Simulation summary

Calculations on Ga2 Pd5 Sc1 (space group I4/mmm, No. 139) with DFT (r2SCAN) yield a volume per atom of 15 A^3/atom.
With DFT (r2SCAN), we obtain for Cu7 Mg1 V6 (space group C2/m, No. 12) a formation enthalpy of 0.0 eV/atom.
With DFT (r2SCAN), we obtain for Co6ZnGa5 (space group P-3m1) a density ρ of 9.09 g/cm^3, an E_compound − E_competing phases of 5 meV/atom, a cohesive energy of 3.83 eV/atom and a density of states at the Fermi energy of 0.24 per eV per atom.
With DFT (r2SCAN), we obtain for U2AlC (space group P63/mmc) a magnetic moment of 0.0 μB per atom.